Task: estimate the DD-PBE0 on HSE06 geometries result for the (V_N–Fe_Ga) defect complex in alpha-gallium nitride (charge +1, spin 5/2, about Cs symmetry, nucleus: Ga with 4 N at 1.94 to 1.95 Å, 3.19 Å from the atom with the most spin, mean of 2 alike) (remark: the isotropic part lacks core polarization).
Answer: A_iso(⁶⁹Ga) 8.82 MHz and b(⁶⁹Ga) (axial hf term, A∥ = a + 2b) 1.31 MHz